| compound | symmetry | functional | result |
|---|---|---|---|
| LiBaH3 | Pm-3m | r2SCAN | minimum lithium–hydrogen bond distance d_min 2.00 Å; minimum barium–hydrogen bond distance d_min 2.83 Å |
| MgTa2O6 (magnesium tantalum oxide) | Pmn2_1 | r2SCAN | minimum tantalum–oxygen bond distance d_min 1.93 Å; minimum magnesium–oxygen bond distance d_min 2.06 Å |
| BaSrTe2 (barium strontium telluride) | R-3m | r2SCAN+rVV10 | minimum strontium–tellurium bond distance d_min 3.36 Å; minimum barium–tellurium bond distance d_min 3.48 Å |
| MgCoCr4O8 (magnesium cobalt chromium oxide) | I-4m2 | r2SCAN+U | minimum magnesium–oxygen bond distance d_min 1.97 Å; minimum cobalt–oxygen bond distance d_min 1.98 Å; minimum chromium–oxygen bond distance d_min 2.00 Å |
| HfZrO4 | I41md | r2SCAN | minimum hafnium–oxygen bond distance d_min 2.09 Å; minimum zirconium–oxygen bond distance d_min 2.10 Å |
| AgNb2F12 | P-1 | r2SCAN+rVV10 | minimum niobium–fluorine bond distance d_min 1.84 Å; minimum silver–fluorine bond distance d_min 2.10 Å |
| Ca3AsN | Pm-3m | r2SCAN | minimum calcium–nitrogen bond distance d_min 2.37 Å; minimum calcium–arsenic bond distance d_min 3.35 Å |
| Sc3GeS2 | Immm | r2SCAN | minimum scandium–germanium bond distance d_min 2.66 Å; minimum scandium–sulfur bond distance d_min 2.66 Å |